CoPd2PtTe6 in R-3, at p = 1.5 GPa / r2SCAN+rVV10 / electronic density of states near the Fermi level (within about 0.2 eV) 0.450 states/eV per atom
Ba2Al7Sn in P-4m2 / optPBE-vdW / electronic density of states near the Fermi level (within about 0.2 eV) 0.269 states/eV per atom
In5AsSb4 in R3m / AM05 / electronic density of states near the Fermi level (within about 0.2 eV) 0.047 states/eV per atom
SrO4 in C2/c / r2SCAN / electronic density of states near the Fermi level (within about 0.2 eV) 0.998 states/eV per atom
Ti3Cu2In3 in P-62m, (0001)-plane biaxial strain: +0.8% / r2SCAN / electronic density of states near the Fermi level (within about 0.2 eV) 0.610 states/eV per atom / degree of spin polarisation around EF -59.74 % / largest local magnetic moment (spin contribution) 0.276 Bohr magnetons
orthorhombic NiGe in Pnma, +1.5% shear strain between [010] and [100] / r2SCAN / electronic density of states near the Fermi level (within about 0.2 eV) 0.302 states/eV per atom / E_strain 1.107 meV/atom / tangential stress 1.767 GPa
Zr5In3 in Cmmm / HSE06 / electronic density of states near the Fermi level (within about 0.2 eV) 0.614 states/eV per atom
BaRu2SiP in I4mm, ε_[001] = -3%, uniaxial / r2SCAN / electronic density of states near the Fermi level (within about 0.2 eV) 0.392 states/eV per atom / E_strain 3.424 meV/atom / σ_uniaxial (tensile > 0) -1.916 GPa
Ti3Co3Al2 in R32 / N12 / electronic density of states near the Fermi level (within about 0.2 eV) 0.983 states/eV per atom
Mn2FePtPd2 in P4mm, ε_[110] = +3%, uniaxial / MS-PBEl (remark: not the ground state) / electronic density of states near the Fermi level (within about 0.2 eV) 0.469 states/eV per atom / degree of spin polarisation around EF -48.75 % / largest local magnetic moment (spin contribution) 4.128 Bohr magnetons
ordered Ag2Te0.5S2.5 in I4/m, at p = 2.5 GPa / PBEsol / electronic density of states near the Fermi level (within about 0.2 eV) 0.453 states/eV per atom
SnAu2SbBi2 in Cm, at p = 1 GPa / PBEsol / electronic density of states near the Fermi level (within about 0.2 eV) 0.317 states/eV per atom
PbHg2Te3 in P-3m1, at p = 3 GPa / revTPSS / electronic density of states near the Fermi level (within about 0.2 eV) 0.311 states/eV per atom
TiCo8 in I4/mmm / PBEsol / electronic density of states near the Fermi level (within about 0.2 eV) 1.134 states/eV per atom / degree of spin polarisation around EF -61.14 % / largest local magnetic moment (spin contribution) 1.376 Bohr magnetons
Ba2PVN4 in P4mm / PBEsol / electronic density of states near the Fermi level (within about 0.2 eV) 0.261 states/eV per atom / degree of spin polarisation around EF -0.62 % / largest local magnetic moment (spin contribution) 0.681 Bohr magnetons
Ta3W2Mo4 in P-3m1 / vdW-DF2 (remark: doubtful) / electronic density of states near the Fermi level (within about 0.2 eV) 0.524 states/eV per atom
TiCo4Ge3 in I4/mmm / r2SCAN / electronic density of states near the Fermi level (within about 0.2 eV) 0.246 states/eV per atom / degree of spin polarisation around EF 72.86 % / largest local magnetic moment (spin contribution) 1.082 Bohr magnetons
WCo2Zn in P4/mmm, (001)-plane biaxial strain: -0.8% / rMS-RPBEl / electronic density of states near the Fermi level (within about 0.2 eV) 0.627 states/eV per atom / avg. Fermi velocity vF 4.570 10⁵ m/s / E_strain 1.910 meV/atom / avg. in-plane stress (+ = tension) -2.533 GPa
FeSi2 in P4/mmm / LDA / electronic density of states near the Fermi level (within about 0.2 eV) 0.395 states/eV per atom / avg. Fermi velocity vF 2.324 10⁵ m/s
ZrNbSi2As2 in P4mm / HSE06 / electronic density of states near the Fermi level (within about 0.2 eV) 0.192 states/eV per atom
Hf2ZrVN4 in Pmmm, at p = 6 GPa / r2SCAN / electronic density of states near the Fermi level (within about 0.2 eV) 0.275 states/eV per atom / degree of spin polarisation around EF -1.36 % / largest local magnetic moment (spin contribution) 1.912 Bohr magnetons
V2Cu3Ni3 in Pmmm, ε_[010] = +1.2%, uniaxial / PBEsol / electronic density of states near the Fermi level (within about 0.2 eV) 1.286 states/eV per atom / degree of spin polarisation around EF 77.64 % / largest local magnetic moment (spin contribution) 1.595 Bohr magnetons / E_strain 0.349 meV/atom / σ_uniaxial (tensile > 0) 0.968 GPa
HfTaW2C4 in C2/m, +1.6% biaxial strain in the (001) plane, other dimensions held / OFR2 / electronic density of states near the Fermi level (within about 0.2 eV) 0.233 states/eV per atom / E_strain 13.11 meV/atom / avg. in-plane stress (+ = tension) 12.25 GPa
Ru3CuGa4 in R-3m, at p = 12 GPa / WC / electronic density of states near the Fermi level (within about 0.2 eV) 0.252 states/eV per atom